First-principles data

Compound	System	Functional	Remark	Transition-state energy (relative to the separated reactants) [eV]
amorphous Al₂O₃ surface with an OH density of 7.2 nm⁻²	reaction O-H* + WOCl4 → O-WOCl3* + HCl, lateral cell area: 1.11 nm²	rev-vdW-DF2//r2SCAN+rVV10	r2SCAN+rVV10 missed its lab check on barriers; a higher saddle may lie on the way; one patch of a glass that a learned potential made; other bonds change too; the slab has a lower form	-1.09